We ran WC on Sn2GePb (Pm) and found that its average volume per atom is 33.8 Å3/atom. We ran DFT-PBE on Ga5AlP6 (Pm) and found that its mass per unit volume is 3.726 g/cm3, its average nearest-neighbor distance ⟨d_NN⟩ is 2.382 angstrom, its cell parameter a is 6.740 angstrom, its unit-cell edge length b is 3.894 angstrom, its lattice constant c is 9.534 angstrom and its interaxial angle β in the conventional cell is 90.02 °. We ran revTPSS on Cu2CoAl (P3m1) and found that its electronic DOS in a window of about ±0.2 eV centered on the Fermi energy is 0.684 states/eV per atom and its average Fermi velocity is 3.712 10⁵ m/s. We ran AM05 on Pb3SnRu2O9 (P4/mmm) and found that its calculated energy band gap is 0.00 eV. When 1T-titanium diselenide (+1% biaxial strain in the (0001) plane, other dimensions held) is calculated with PBE+D3(BJ), the electronic DOS in a window of about ±0.2 eV centered on the Fermi energy is 0.307 states/eV per atom, the average Fermi velocity is 3.962 10⁵ m/s, the strain energy E_s is 1.443 meV/atom and the average in-plane stress (tensile positive) is 1.375 GPa. When a sheet of ZrSnS4 is calculated with DFT-PBE, the E_vac − E_CBM is 6.28 eV. We ran DFT-PBE on tetragonal strontium hafnate (I4/mcm) and found that its mass per unit volume is 7.504 g/cm3, its average nearest-neighbor distance ⟨d_NN⟩ is 2.194 angstrom, its cell parameter a is 5.779 angstrom, its lattice constant c is 8.325 angstrom and its mean distance between the hafnium site and the 6 closest atoms is 2.085 angstrom. In experiments on SrHfO3 (perovskite), the density is 7.74 g/cm³ (from unit-cell volume). We ran DFT-PBE on a freestanding sheet of HfVS4 (-1.6% uniaxial strain in its plane, at right angles to a shortest lattice vector) and found that its in-plane lateral strain is 0.300 %.